Simulation summary

At the LAK on r2SCAN geometries level, an O atom (bonded to 1 In and 2 Ga; 2.79 Å from the defect) at an O vacancy holding two H (charge +2; as one H on metal and a hydroxyl; the missing O was bonded to 1 In, 1 Ga and 2 Zn; nearest metals Ga at 1.8 Å, In at 2.1 Å, Zn at 2.4 Å, Zn at 2.5 Å and In at 3.5 Å) in amorphous InGaZnO4 (cooled at 270 K/ps) (remark: such values missed their lab check; a learned potential made the glass) shows a nuclear quadrupole coupling constant C_Q of ¹⁷O of 5.17 MHz. According to HSE06 on r2SCAN geometries, an O atom (bonded to 3 In and 1 Zn; 2.73 Å from the defect) at interstitial H (charge -1; as H on metal; nearest metals Zn at 1.6 Å, In at 2.1 Å, Zn at 2.6 Å, Zn at 2.7 Å and Zn at 3.1 Å) in amorphous In-Ga-Zn oxide (In:Ga:Zn = 3:1:2) (remark: such values missed their lab check; a learned potential made the glass; usually not the lowest form at this charge; the sign means little, as η is near 1) has a nuclear quadrupole coupling constant C_Q of ¹⁷O of 1.53 MHz. According to DFT-r2SCAN, an O atom (bonded to 1 In and 2 Ga; 2.99 Å from the defect) at an O vacancy (charge 0; the missing O was bonded to 4 In; nearest metals In at 1.8 Å, In at 2.2 Å, In at 2.3 Å, In at 2.4 Å and Ga at 3.6 Å) in amorphous indium-gallium oxide (3:1 In:Ga) (remark: such values missed their lab check; a learned potential made the glass) has a nuclear quadrupole coupling constant C_Q of ¹⁷O of 6.05 MHz and an EFG asymmetry parameter η of 0.49. According to DFT-r2SCAN, an O atom (bonded to 3 Ga; 2.71 Å from the defect) at interstitial H (charge -1; as a hydroxyl; nearest metals Ga at 2.4 Å, Ga at 2.4 Å, Ga at 2.8 Å, Ga at 3.2 Å and Ga at 3.4 Å) in amorphous Ga2O3 (remark: such values missed their lab check; a learned potential made the glass; metals trap two of the electrons, and in HSE06 such forms are almost never as stable as charge +1; includes a lasting rearrangement of the glass) has a nuclear quadrupole coupling constant C_Q of ¹⁷O of 5.49 MHz and an EFG asymmetry parameter η of 0.42. At the LAK on r2SCAN geometries level, an O atom (bonded to 4 Zn; 3.62 Å from the defect) at interstitial H (charge +1; as a hydroxyl; nearest metals Zn at 2.5 Å, Zn at 2.5 Å, Zn at 2.6 Å, Zn at 2.6 Å and Zn at 2.6 Å) in amorphous indium-zinc oxide (1:3 In:Zn) (remark: such values missed their lab check; a learned potential made the glass; includes a lasting rearrangement of the glass; the sign means little, as η is near 1) shows a nuclear quadrupole coupling constant C_Q of ¹⁷O of 2.77 MHz. According to LAK on r2SCAN geometries, an O atom (bonded to 1 In and 2 Ga; 2.78 Å from the defect) at interstitial H (charge -1; as H on metal; nearest metals Ga at 1.6 Å, Ga at 2.4 Å, Ga at 2.7 Å, Ga at 2.8 Å and Zn at 3.4 Å) in amorphous InGaZnO_x (In/Ga/Zn molar ratio 1/2/1) (remark: such values missed their lab check; a learned potential made the glass; usually not the lowest form at this charge) has a nuclear quadrupole coupling constant C_Q of ¹⁷O of 5.53 MHz. According to r2SCAN with semicore states, an O atom (bonded to 4 In at 2.07 to 2.21 Å) in amorphous In2O3 (defect-free, quenched sample 3) (remark: such values missed their lab check; a learned potential made the glass; the sign means little, as η is near 1) has a nuclear quadrupole coupling constant C_Q of ¹⁷O of 2.75 MHz. At the LAK on r2SCAN geometries level, an O atom (bonded to 1 Ga and 3 Zn; 2.84 Å from the defect) at interstitial H (charge -1; as H on metal; nearest metals Ga at 1.6 Å, Ga at 2.3 Å, Zn at 2.6 Å, Zn at 3.1 Å and Zn at 3.3 Å) in amorphous InGaZnO_x (In/Ga/Zn molar ratio 1/3/6) (remark: such values missed their lab check; a learned potential made the glass; usually not the lowest form at this charge) shows a nuclear quadrupole coupling constant C_Q of ¹⁷O of 2.87 MHz. At the HSE06 on r2SCAN geometries level, an O atom (bonded to 2 In and 1 Zn; 3.47 Å from the defect) at an O vacancy holding one H (charge -1; as H on metal; the missing O was bonded to 1 In, 1 Ga and 2 Zn; nearest metals In at 1.8 Å, Zn at 2.0 Å, Zn at 2.3 Å, Ga at 2.7 Å and Ga at 3.5 Å) in amorphous InGaZnO_x (In/Ga/Zn molar ratio 2/1/1) (remark: such values missed their lab check; a learned potential made the glass; it may ionize in a larger cell; metals trap two of the electrons, and in HSE06 such forms are almost never as stable as charge +1) shows a nuclear quadrupole coupling constant C_Q of ¹⁷O of 4.70 MHz. According to LAK on r2SCAN geometries, an O atom (bonded to 1 Ga and 3 Zn; 2.59 Å from the defect) at interstitial H (charge +1; as a hydroxyl; nearest metals Zn at 2.3 Å, Zn at 2.4 Å, Zn at 2.4 Å, Zn at 2.6 Å and Zn at 2.7 Å) in amorphous InGaZnO_x (In/Ga/Zn molar ratio 1/1/4) (remark: such values missed their lab check; a learned potential made the glass; includes a lasting rearrangement of the glass) has a nuclear quadrupole coupling constant C_Q of ¹⁷O of 2.27 MHz. According to HSE06 on r2SCAN geometries, an O atom (bonded to 1 In and 2 Ga; 3.57 Å from the defect) at interstitial H (charge -1; as a hydroxyl; nearest metals Ga at 2.3 Å, Ga at 2.6 Å, Ga at 2.7 Å, In at 2.8 Å and Ga at 3.1 Å) in amorphous In-Ga oxide (In:Ga = 1:2) (remark: such values missed their lab check; a learned potential made the glass; metals trap two of the electrons, and in HSE06 such forms are almost never as stable as charge +1; includes a lasting rearrangement of the glass; the sign means little, as η is near 1) has a nuclear quadrupole coupling constant C_Q of ¹⁷O of 3.42 MHz. At the LAK on r2SCAN geometries level, an O atom (bonded to 1 In and 2 Ga; 2.40 Å from the defect) at an O vacancy (charge 0; the missing O was bonded to 1 In and 2 Ga; nearest metals Ga at 1.5 Å, Ga at 1.5 Å, In at 2.3 Å, Ga at 2.7 Å and Ga at 3.5 Å) in amorphous InGaZnO_x (In/Ga/Zn molar ratio 2/3/1) (remark: such values missed their lab check; a learned potential made the glass) shows a nuclear quadrupole coupling constant C_Q of ¹⁷O of 5.19 MHz. According to HSE06 on r2SCAN geometries, an O atom (neighbours Ga at 1.86 Å (which has 4 O), In at 2.08 Å (5 O), In at 2.15 Å (6 O); 2.49 Å from the defect) at interstitial H (charge -1; as H on metal; nearest metals In at 1.8 Å, Ga at 2.0 Å, Ga at 2.6 Å, Zn at 2.8 Å and In at 3.4 Å) in amorphous InGaZnO_x (In/Ga/Zn molar ratio 5/1/3) (remark: such values missed their lab check; a learned potential made the glass; usually not the lowest form at this charge) has a nuclear quadrupole coupling constant C_Q of ¹⁷O of 5.73 MHz and an EFG asymmetry parameter η of 0.31. At the HSE06 on r2SCAN geometries level, an O atom (bonded to 2 In and 1 Ga; 3.38 Å from the defect) at an O vacancy holding one H (charge +1; as H on metal; the missing O was bonded to 2 In and 2 Zn; nearest metals Zn at 1.9 Å, In at 2.1 Å, In at 2.5 Å, Zn at 3.0 Å and Ga at 3.4 Å) in amorphous In-Ga-Zn oxide (In:Ga:Zn = 1:1:2) (remark: such values missed their lab check; a learned potential made the glass) shows a nuclear quadrupole coupling constant C_Q of ¹⁷O of 3.78 MHz. At the HSE06 on r2SCAN geometries level, an O atom (bonded to 1 In and 2 Ga; 3.12 Å from the defect) at an O vacancy (charge 0; the missing O was bonded to 1 In and 2 Ga; nearest metals In at 1.5 Å, Ga at 1.8 Å, Ga at 2.5 Å, Ga at 3.4 Å and Ga at 3.7 Å) in amorphous indium-gallium oxide (1:5 In:Ga) (remark: such values missed their lab check; a learned potential made the glass) shows a nuclear quadrupole coupling constant C_Q of ¹⁷O of 4.05 MHz. At the DFT-r2SCAN level, an O atom (bonded to 2 In and 2 Zn; 3.09 Å from the defect) at an O vacancy (charge 0; the missing O was bonded to 2 In and 2 Zn; nearest metals In at 1.4 Å, Zn at 2.2 Å, Zn at 2.6 Å, Zn at 2.6 Å and In at 2.7 Å) in amorphous InGaZnO_x (In/Ga/Zn molar ratio 5/1/6) (remark: such values missed their lab check; a learned potential made the glass) shows a nuclear quadrupole coupling constant C_Q of ¹⁷O of 2.83 MHz and an EFG asymmetry parameter η of 0.32. At the DFT-r2SCAN level, an O atom (bonded to 1 In and 2 Ga at 1.80 to 2.19 Å) in amorphous In-Ga-Zn oxide (In:Ga:Zn = 2:1:3) (defect-free, quenched sample 1) (remark: such values missed their lab check; a learned potential made the glass; the sign means little, as η is near 1) shows a nuclear quadrupole coupling constant C_Q of ¹⁷O of 4.30 MHz and an EFG asymmetry parameter η of 0.90.